First-principles data

1. lanthanum cobalt tin oxide La2CoSnO6 (P21/c, No. 14): r2SCAN+U+rVV10 largest atomic moment 2.62 μB, lead of parallel spins over the best other order -5.2 meV per magnetic atom
2. VMo2Si2 (P4/mbm): r²SCAN bulk modulus 210 GPa
3. lutetium tin boride Lu3SnB (Pm-3m, No. 221): r²SCAN volume 22.9 Å³ per atom
4. Rb3K(BF4)4 (P21/m, No. 11): r²SCAN net moment 0.00 μB per atom